SrPdAl [P-62m], lattice parameters set to SrPdIn values / DFT (PBEsol) / nearest-neighbor distance averaged over all atoms 2.951 Å / ⟨d⟩ from the Al site to its 12 NNs 3.201 Å
HfZrTiSe6 [Cm], +2% [100] uniaxial strain, lateral dimensions fixed / HSE06+D3 / nearest-neighbor distance averaged over all atoms 2.613 Å / shortest center-to-vertex distance in the Zr coordination polyhedron 2.671 Å / distance from Zr to its farthest first-shell neighbor 2.714 Å
TiMnSb [P4/nmm], +1.12% shear strain between [001] and [100] / DFT (r2SCAN) / nearest-neighbor distance averaged over all atoms 2.563 Å / shortest center-to-vertex distance in the Sb coordination polyhedron 2.628 Å / distance from Sb to its farthest first-shell neighbor 3.110 Å
Y2TaNbO8 [P2], lattice parameters set to In2TaNbO8 values / DFT (r2SCAN) / nearest-neighbor distance averaged over all atoms 1.942 Å / ⟨d⟩ from the Y site to its 6 NNs 2.257 Å
ErPtO2 [R-3m], lattice parameters set to ErNiO2 values / DFT (PBEsol) / nearest-neighbor distance averaged over all atoms 1.990 Å / ⟨d⟩ from the Pt site to its 2 NNs 1.925 Å
TiIr2 [I41/amd], lattice parameters set to TiCo2 values / DFT (PBEsol) / nearest-neighbor distance averaged over all atoms 2.487 Å / ⟨d⟩ from the Ir site to its 12 NNs 2.528 Å
Sn3Si4C5 [P3m1], lattice parameters set to Ge3Si4C5 values / DFT (r2SCAN) / nearest-neighbor distance averaged over all atoms 1.897 Å / first-shell ⟨d⟩ at the Sn site 2.585 Å
Mo4Ru5Al [P4/mmm], shear strain of +0.75% between the [100] and [001] directions / DFT (r2SCAN) / nearest-neighbor distance averaged over all atoms 2.664 Å / shortest center-to-vertex distance in the Mo coordination polyhedron 2.661 Å / distance from Mo to its farthest first-shell neighbor 2.826 Å
BaIn4Sb2 [C2/m], shear strain of +2.25% between the [001] and [010] directions / DFT (PBEsol) / nearest-neighbor distance averaged over all atoms 2.977 Å / shortest center-to-vertex distance in the Ba coordination polyhedron 3.548 Å / distance from Ba to its farthest first-shell neighbor 4.217 Å
BaSbTe2F [P21/c], lattice parameters set to BaSbSe2F values / r2SCAN+D3(BJ) / nearest-neighbor distance averaged over all atoms 2.721 Å / first-shell ⟨d⟩ at the Te site 2.930 Å
CdPb4Se5 [I4/mmm], +2% equibiaxial strain in (110), other strain components zero / hybrid DFT (HSE06) / nearest-neighbor distance averaged over all atoms 2.866 Å / shortest center-to-vertex distance in the Se coordination polyhedron 2.747 Å / distance from Se to its farthest first-shell neighbor 3.480 Å
RbCrSe2O8 [P-3], 120° spiral spin structure / DFT (PBEsol) / nearest-neighbor distance averaged over all atoms 1.803 Å